{"formula": "YNb3O6", "sg": "P-62m", "case": "temperature: 600", "xc": "Boltzmann equation in PET-MAD (on a structure that the potential relaxed and DFT didn't)", "MLIP-BTE mean free path Λ50 at 50% thermal conductivity accumulation at 600 K [nm]": 26.5}